Q: What does DFT (PBEsol) give for Zr replacing Ti (Zr_Ti) in TiNbCo6 [Fm-3m] (1 out of 4)?
A: The electronic density of states near the Fermi level (within about 0.4 eV) is 1.248 states/eV per atom.

Q: What does HSE06 hybrid DFT give for the (010) wolframite-type GaTaO4 surface (thickness t = 11.2 Å)?
A: The average nearest-neighbor distance is 1.893 Å, the film thickness (nucleus to nucleus) is 9.886 Å and the separation of the closest pair of atoms is 1.864 Å.

Q: What does HISS give for the (11-20) Co5Pd3 surface [P3m1] (thickness t = 6.5 Å) (remark: doubtful: the run may have ended in a false, metastable or unconverged electronic or spin state)?
A: The electronic density of states near the Fermi level (within about 0.2 eV) is 0.197 states/eV per atom, the spin polarisation in the vicinity of the Fermi level is 15.08 % and the maximum local spin moment is 2.318 μB.

Q: What does DFT-LDA give for a neutral Pt-on-Ge antisite (Pt_Ge) (site 1 of 3) in Ca2Pt3AgGe4 [P-4m2] (30 atoms per supercell, pure elements as reference) (remark: doubtful: it includes the strain energy of another functional's geometry)?
A: The energy of formation is 0.66 eV.

Q: What does mBEEF give for Ga replacing Al (Ga_Al) in AgAlTe2 [I-42d] (1 out of 8) (remark: doubtful: it includes the strain energy of another functional's geometry)?
A: The substitution energy is 0.51 eV.

Task: estimate the optB86b-vdW result for B replacing C (B_C) in KC2N2I [C2/m] (1 out of 8).
Answer: net spin magnetic moment per cell 1 μB and maximum local spin moment 0.252 μB

Q: What does WC give for the (11-20) BiGaTeO6 surface [P312] (thickness t = 10.4 Å)?
A: The CBM depth below vacuum is 4.75 eV.

Q: What does DFT (PBEsol) give for a neutral native Te interstitial (Te_i) in K2Cd2STe2 [C2/m] (28 atoms per supercell, pure elements as reference)?
A: The energy of formation is 0.92 eV.